Simulation summary

According to CCSD(T)//ωB97X-D3(BJ), the gas-phase dissociative electron attachment e⁻ + SiH(NEt2) → SiH⁻ + NEt2 (remark: not checked against measurements) has a minimum energy thermochemically required for the reaction at 0 K of 2.84 eV. According to rev-vdW-DF2, Cu(111) with adsorbed N(CH3)2 has a d(N_ads–Cu_surf), shortest of 2.02 angstrom, a C–H bond length in the adsorbate of 1.11 angstrom and a C–N bond length in the adsorbate of 1.47 angstrom. According to ωB97M-V//ωB97X-D3(BJ), gaseous MnO(OH)⁺ (cation of: hydroxooxomanganese) (remark: spin-contaminated) has a ground state multiplicity M of 4. According to B2GP-PLYP-D3(BJ)//ωB97X-D3(BJ), gaseous Zr(MeCp)2(OMe)⁻ (singlet, anion of: methoxobis(methylcyclopentadienyl)zirconium) (remark: more diffuse functions might bind the anion more) has a S–T gap E_triplet − E_singlet (without ZPVE) of 0.43 eV.